{"formula": "transition state in the aqueous oxidation of the Ge-Ge bond of GeH(GeH3)(OH)-GeH3 (a cluster model of germanium) by H2O2 with F⁻", "case": "3 further explicit waters, etchant at 1 mol/L, its parts already together, one-step oxidation; at this point: 2 Ge-O bonds form, Ge-Ge breaks, O-O breaks and 3 H transfers", "xc": "B3LYP-D4/C-PCM", "length of the Ge–Ge bond to the leaving group [angstrom]": 2.593, "imaginary frequency magnitude [1/cm]": 487, "germanium–oxygen separation along the forming bond [angstrom]": 1.941, "forming bond–leaving group bond angle [°]": 64}